## CdMnS2 [P3m1]
SevenNet-0 (machine-learned potential) results
remark: not the ground state
E$_{form}$: -0.59 eV atom⁻¹

## BaHgAs [P63/mmc]
SCAN results
remark: doubtful: it includes the strain energy of another functional's geometry
E$_{form}$: -0.80 eV atom⁻¹

## MoReSn$_{2}$S$_{8}$ [#156]
DFT-PBE results
remark: doubtful: it includes the strain energy of another functional's geometry
E$_{form}$: -0.21 eV atom⁻¹

## SrGeCl$_{4}$ [#129]
optB88-vdW results
E$_{form}$: -1.85 eV atom⁻¹

## Rb$_{2}$LiOs$_{2}$O$_{6}$ [#148]
DFT (LDA) results
remark: doubtful: it includes the strain energy of another functional's geometry
E$_{form}$: -1.51 eV atom⁻¹

## Sn3Ge3N8 [Imm2]
DFT-PBEsol results
remark: doubtful
E$_{form}$: 0.06 eV atom⁻¹

## Pb$_{2}$NbTiO$_{6}$ [#123]
revTPSS results
remark: doubtful: it includes the strain energy of another functional's geometry
E$_{form}$: -2.13 eV atom⁻¹

## In4Al2NSb5 [P3m1]
DFT-PBEsol results
E$_{form}$: 0.15 eV atom⁻¹

## Ba$_{2}$ZrPbO$_{6}$ [#123]
SevenNet-l3i5+D3(BJ) (machine-learned potential) results
E$_{form}$: -2.56 eV atom⁻¹

## HfNbSe$_{4}$ [#12]
optB86b-vdW results
remark: doubtful: it includes the strain energy of another functional's geometry
E$_{form}$: -1.05 eV atom⁻¹

## HfZrS$_{4}$ [#11]
PET-OMat-S (machine-learned potential) results
E$_{form}$: -1.52 eV atom⁻¹

## Ta$_{2}$Co$_{12}$P$_{7}$ [#174]
WC results
remark: doubtful: it includes the strain energy of another functional's geometry
E$_{form}$: -0.70 eV atom⁻¹

## IrRu$_{3}$ [#221]
PBE+D3(BJ) results
E$_{form}$: 0.02 eV atom⁻¹

## In3GaAl3Sb7 [R3m]
PBE+D3 results
remark: doubtful: it includes the strain energy of another functional's geometry
E$_{form}$: -0.12 eV atom⁻¹

## TaWTe4 [P-6m2]
optB88-vdW results
remark: doubtful: it includes the strain energy of another functional's geometry
E$_{form}$: -0.12 eV atom⁻¹

## KSrI$_{3}$ [#127]
PBE+D3+SOC results
remark: doubtful: it includes the strain energy of another functional's geometry
E$_{form}$: -1.99 eV atom⁻¹